First-principles data

When monoclinic Fe$_2$Pt$_2$PdNi$_2$ [C2/m, monoclinic] is calculated with PBEsol+SOC, the average DOS within approximately ±0.2 eV of the Fermi level is 0.930 states/eV per atom, the max. atomic spin moment m$_s$ is 2.889 Bohr magnetons and the largest absolute orbital contribution to an atom's magnetic moment is 0.078 Bohr magnetons.
When the (100) surface of Ag8Sb [I4/mmm] (4.3 Å film) is calculated with r2SCAN, the average DOS within approximately ±0.2 eV of the Fermi level is 0.385 states/eV per atom.
When tetragonal SmPtSi [I4$_1$md, tetragonal] is calculated with HSE12s, the average DOS within approximately ±0.2 eV of the Fermi level is 0.536 states/eV per atom, the spin polarization near the Fermi level is 11.42 % and the max. atomic spin moment m$_s$ is 5.109 Bohr magnetons.
When the (100) surface of TiTa2NbC4 [I-4m2] (4.4 Å film) is calculated with rev-vdW-DF2 (remark: doubtful), the average DOS within approximately ±0.2 eV of the Fermi level is 0.481 states/eV per atom.
When the (010) surface of monoclinic NiCu$_4$Al$_2$ [Cm, monoclinic] (5.4 Å film) is calculated with LDA (remark: doubtful), the average DOS within approximately ±0.2 eV of the Fermi level is 0.363 states/eV per atom.
When monoclinic Sc$_2$Au$_2$Zn$_3$ [C2/m, monoclinic] is calculated with mBEEF, the average DOS within approximately ±0.2 eV of the Fermi level is 0.493 states/eV per atom.
We ran r2SCAN+SOC on the (10-10) surface of hexagonal RuAl$_6$Si$_2$ [P-62m, hexagonal] (5.8 Å film) and found that its average DOS within approximately ±0.2 eV of the Fermi level is 0.277 states/eV per atom.
When the (10-10) surface of trigonal Sc$_2$Rh$_3$Ga [P-3m1, trigonal] (3.8 Å film) is calculated with vdW-DF2, the average DOS within approximately ±0.2 eV of the Fermi level is 0.424 states/eV per atom.
We ran r2SCAN+SOC on hexagonal Zr$_3$IrRh$_2$Zn$_3$ [P-62m, hexagonal] and found that its average DOS within approximately ±0.2 eV of the Fermi level is 0.742 states/eV per atom.
We ran r2SCAN+rVV10 on the (101) surface of tetragonal Hf$_4$FePt [P4/mcc, tetragonal] (4.2 Å film) and found that its average DOS within approximately ±0.2 eV of the Fermi level is 1.097 states/eV per atom.
When the (110) surface of orthorhombic PdZn$_5$ [Amm2, orthorhombic] (7.0 Å film) is calculated with rev-vdW-DF2, the average DOS within approximately ±0.2 eV of the Fermi level is 0.358 states/eV per atom.
When the (110) surface of tetragonal Nb$_5$WMn$_4$ [P4/mmm, tetragonal] (8.7 Å film) is calculated with r2SCAN, the average DOS within approximately ±0.2 eV of the Fermi level is 0.756 states/eV per atom, the spin polarization near the Fermi level is -9.51 % and the max. atomic spin moment m$_s$ is 3.253 Bohr magnetons.
We ran LDA on the (10-11) surface of trigonal PtAg$_2$ [P-3m1, trigonal] (4.6 Å film) and found that its average DOS within approximately ±0.2 eV of the Fermi level is 0.506 states/eV per atom.
We ran BEEF-vdW on a (100)-oriented slab of MgPtIn (about 14 Å thick, with Al for the outermost In) and found that its average DOS within approximately ±0.2 eV of the Fermi level is 0.265 states/eV per atom.
When the (101) surface of tetragonal Ag$_3$Cu$_2$ [P4/nmm, tetragonal] (11.2 Å film) is calculated with PBEsol, the average DOS within approximately ±0.2 eV of the Fermi level is 0.287 states/eV per atom.
We ran r2SCAN+D3(BJ) on the (001) surface of tetragonal TiV [P4/nmm, tetragonal] (12.9 Å film) and found that its average DOS within approximately ±0.2 eV of the Fermi level is 1.496 states/eV per atom.
When the (001) surface of Co2Pt3Ni4 [C2/m] (11.1 Å film) is calculated with r2SCAN+rVV10, the average DOS within approximately ±0.2 eV of the Fermi level is 0.933 states/eV per atom, the spin polarization near the Fermi level is -69.18 % and the max. atomic spin moment m$_s$ is 2.156 Bohr magnetons.
We ran HSE06 on tetragonal VPt$_4$ [I4/m, tetragonal] and found that its average DOS within approximately ±0.2 eV of the Fermi level is 0.809 states/eV per atom.
We ran optB88-vdW on orthorhombic Ni$_3$AsS [Pmc2$_1$, orthorhombic] and found that its average DOS within approximately ±0.2 eV of the Fermi level is 0.710 states/eV per atom.
When the (110) surface of tetragonal IrRh$_4$ [I4/m, tetragonal] (8.5 Å film) is calculated with LDA, the average DOS within approximately ±0.2 eV of the Fermi level is 1.471 states/eV per atom.
When the (10-11) surface of rhombohedral W$_7$Co$_6$ [R-3m, rhombohedral] (8.1 Å film) is calculated with r2SCAN+rVV10, the average DOS within approximately ±0.2 eV of the Fermi level is 1.013 states/eV per atom.
We ran r2SCAN+D3(BJ) on a sheet of Eu3Bi2S4F4 [I4/mmm] (2 layers) and found that its average DOS within approximately ±0.2 eV of the Fermi level is 1.068 states/eV per atom, its spin polarization near the Fermi level is 88.77 % and its max. atomic spin moment m$_s$ is 6.714 Bohr magnetons.
When the (110) surface of cubic TiVMoCo [F-43m, cubic] (6.3 Å film) is calculated with HISS, the average DOS within approximately ±0.2 eV of the Fermi level is 0.536 states/eV per atom.
We ran BEEF-vdW on Nb4AuAlC2 [P-6m2] and found that its average DOS within approximately ±0.2 eV of the Fermi level is 0.395 states/eV per atom.